DFT results

trigonal ordered Ta1.5Nb2.5C3Si (P3m1, no. 156); TPSS (remark: doubtful); DOS near EF (about ±0.4 eV): 0.389 states/eV per atom
rhombohedral BaCa2Zn2Ga2 (R-3m, no. 166), (11-20) surface plane, d_slab = 9.1 Å; r2SCAN meta-GGA; average nearest-neighbor distance: 2.796 Å; film thickness (nucleus to nucleus): 7.215 Å; shortest interatomic contact: 2.493 Å
BaIrPdO6 (P312); MACE-MPA-0 (machine-learned potential); volume: 15.8 Å³/atom
tetragonal CaMgSi2P4 (I-4, no. 82), (100) surface plane, d_slab = 15.8 Å; r2SCAN meta-GGA; electron affinity (EA): 4.56 eV
cubic Al5Se8 (F-43m, no. 216), (001) surface plane, d_slab = 5.2 Å; r2SCAN meta-GGA; DOS near EF (about ±0.2 eV): 0.382 states/eV per atom
orthorhombic Zn7SSe6 (Imm2, no. 44), neutral Zn vacancy (site 3 of 4), calculated in a cell of 28 atoms; DFT-LDA; calculated max. energy gap near EF: 0.997 eV; calculated occupied-unoccupied gap: 0.000 eV
tetragonal ScNbPd6 (P4/mmm, no. 123); LAK; DOS near EF (about ±0.4 eV): 0.416 states/eV per atom
Cu3Nb2O8 (P-1), Sc substituting for Cu (site 2 of 2), 8.33% Sc; HSE12 (remark: not the ground state); calculated occupied-unoccupied gap: 2.528 eV; total spin magnetic moment of the cell: 10 μ_B; maximum local spin moment: 0.796 μ_B